Simulation summary

tetragonal Al3MnRh2(110) (P4/mmm, tetragonal), slab thickness = 8.3 Å; HSEsol (remark: doubtful: it includes the strain energy of another functional's geometry); specific surface energy: 1.90 J m⁻²
Cd5Hg3Se6Te2 (P1); rVV10; calculated HOMO-LUMO gap: 0.047 eV
VNCl4 (P-1), C substituting for N, 1 in 6; r²SCAN+rVV10 (remark: doubtful: differences from other cells or methods may come from unequal k-meshes, smearings or other settings); maximum site-projected spin moment: 0.537 μ_B
cubic IrMoV2 (Fm-3m, cubic), substitutional Pt impurity at the Ir site, 1-in-8 replacement; optB88-vdW; electronic DOS in a window of about ±0.4 eV centered on the Fermi energy: 1.259 states/eV per atom